Calculated properties

r2SCAN+SOC run on Ca₄SeSF₄ (space group Cmmm, #65) finished: effective mass of electrons = 0.66 m_0
r²SCAN run on Ba₂SH₂ (space group P3̄m1, #164) finished: effective mass of electrons = 0.70 m_0
GGA-PBEsol run on Bi₃SbSi₂O₁₀ (space group P1, #1) (remark: doubtful) finished: effective mass of electrons = 0.58 m_0
PBEsol+D3 run on GaAlBeTe₃Se (space group P1, #1) finished: effective mass of electrons = 0.23 m_0
TM run on SnAl₄As₂Se (space group I4̄2m, #121) finished: effective mass of electrons = 0.29 m_0
GGA-PBEsol run on CsRbKSb (space group F-43m) finished: effective mass of electrons = 0.13 m_0
BEEF-vdW run on AgY₂RbS₄ (space group P6̄m2, #187) finished: effective mass of electrons = 0.77 m_0
TASK run on HgPAs (space group R3m, #160) finished: effective mass of electrons = 0.23 m_0
r²SCAN run on LuH2S2Cl (space group P21/m) finished: effective mass of electrons = 0.68 m_0
HLE16 run on Ca₄AsSbO (space group I4mm, #107) finished: effective mass of electrons = 0.37 m_0
TASK run on ZnHgCdSe₃ (space group Imm2, #44) finished: effective mass of electrons = 0.11 m_0
GGA-PBEsol run on HfCa₆Se₇S (space group I4mm, #107) finished: effective mass of electrons = 0.50 m_0
r²SCAN run on CaCsRbH₄ (space group I4mm, #107) finished: effective mass of electrons = 0.77 m_0
GGA-PBEsol run on AuRb₂I (space group R3̄m, #166) (remark: doubtful) finished: effective mass of electrons = 0.49 m_0
HSE12s run on Mg₂SbAs₃ (space group C2, #5) finished: effective mass of electrons = 0.22 m_0
GGA-PBEsol run on MgCdZn5S7 (space group R3m) finished: effective mass of electrons = 0.18 m_0